Calculated properties

BaRh2Sn in P6_3/mmc, No. 194, (10-10) facet, 7.9 Å thick film by r2SCAN meta-GGA → surface energy γ 1.3 J/m^2
ordered MgS0.8Se0.2 in I4/mmm, No. 139 by DSH → calculated maximum bandgap in the neighbourhood of the Fermi energy 4.017 eV, calculated highest occupied to lowest unoccupied eigenvalue gap 4.017 eV
ZrMo2Se6 in P-31c, No. 163 by HSE06 hybrid DFT → DOS within ~0.4 eV of EF 0.351 states/eV per atom
Cs2NaScH6 in Fm-3m, No. 225 by WC → me* 0.84 m_0
ordered Zr0.5Ti0.5Mn2 in P-3m1, No. 164, (10-10) facet, 8.3 Å thick film by DFT (PBEsol) → surface energy γ 2.8 J/m^2
ordered In0.375Al0.625P0.125As0.875 in Pm, No. 6, neutral As on the In site (AsIn) (site 2 of 3), 32-atom cell, chemical potentials of the pure elements by HSE06 hybrid DFT (remark: doubtful: it includes the strain energy of another functional's geometry) → defect formation energy 2.1 eV
MgY4AuZn2 in R-3m, No. 166, Ag replacing Mg (AgMg), 1 in every 4 substituted by r2SCAN meta-GGA → DOS within ~0.4 eV of EF 0.694 states/eV per atom
full-Heusler Co2FeSi, Ru replacing Co (RuCo), 1 in every 16 substituted by DFT (PBEsol) (remark: doubtful) → total spin moment per cell 42.09 Bohr magnetons
In3Ga4P5As2 in Cm, No. 8, neutral F interstitial defect (F(i)), 42-site supercell by r2SCAN meta-GGA → maximum atomic displacement in the host lattice 0.293 angstrom
Ga4Al2P4SbAs in Cmmm, No. 65 by SevenNet-l3i5 (machine-learned potential) → average volume per atom 18 Å³ per atom
La2ScTaO7 in Imma, No. 74, Sn replacing Sc (SnSc), 1 in every 4 substituted by HSE06 hybrid DFT (remark: doubtful: it includes the strain energy of another functional's geometry) → energy of substitution 7.3 eV
BaCo2S3 in Cmcm, No. 63, I replacing S (IS) (4-fold site), 1 in every 12 substituted by PET-OMat-S (machine-learned potential) (remark: doubtful: it relaxed to a cell whose proportions differ from the given one's by over 8%) → energy of substitution 1.7 eV
SrMg2O3 in Immm, No. 71, (010) facet, 4.1 Å thick film by HSE06 hybrid DFT → IP 5.8 eV
CsZnInP2 in C2/m, No. 12, (110) facet, 11.9 Å thick film by HSE06 hybrid DFT → surface energy γ 0.5 J/m^2
Mg3Y3Ir2Au in P-62m, (10-10) surface, 12.7 Å film by r2SCAN meta-GGA → DOS within ~0.2 eV of EF 0.607 states/eV per atom
B3PN2 in Cmcm by rev-vdW-DF2 → me* 0.48 m_0
ordered Cd0.125Hg0.375Zn0.5Te in Pmm2, No. 25, neutral Te vacancy (VTe) (next to 1 Cd, 2 Hg and 1 Zn), 32-site supercell by r2SCAN meta-GGA → average outward relaxation of the first-neighbor shell around the defect -0.393 angstrom, maximum atomic displacement in the host lattice 0.925 angstrom
FeCoNi3 in I4mm by HSE06 hybrid DFT → DOS within ~0.2 eV of EF 0.394 states/eV per atom, spin polarization near the Fermi level -52.29 %, maximum local spin moment 3.175 Bohr magnetons
V3TeSe5 in Cm, No. 8 by r2SCAN+D3(BJ) → average distance d_avg from Te to the 3 nearest atoms 2.741 angstrom, average distance d_avg from Se to the 3 nearest atoms 2.466 angstrom
Rh3Pt in I4/mmm, No. 139, (100) facet, 7.6 Å thick film by r2SCAN+D3(BJ)-ATM → work function Φ 5.3 eV
YIrO4 in P2_1/c, No. 14, S replacing O (SO) (site 1 of 4), 1 in every 32 substituted by MS-PBEl (remark: doubtful: it includes the strain energy of another functional's geometry) → energy of substitution 2.9 eV
HfSnPtSe6 in R3, sheet, 1 layer by SOGGA (remark: doubtful: it includes the strain energy of another functional's geometry) → ΔHf -0.6 eV/atom
BaZn2AlSn in I4mm, No. 107, (100) facet, 4.6 Å thick film by HSE12+SOC (remark: doubtful: it includes the strain energy of another functional's geometry) → surface energy γ 0.8 J/m^2
Rb4AuICl2 in P2/m, No. 10, O replacing Cl (OCl) (site 2 of 2), 1 in every 8 substituted by HSE06 hybrid DFT (remark: doubtful) → energy of substitution 3.1 eV